First-principles data

Within r2SCAN, tin at the Σ3 (112)[1-10] symmetric tilt grain boundary in fcc iridium (substituting for Ir 1.4 Å from the boundary plane, one solute atom per 0.72 nm²) (remark: this method missed its lab check) is found to have a segregation energy relative to a substitutional site in bulk Ir (negative = favorable segregation) of -0.23 eV.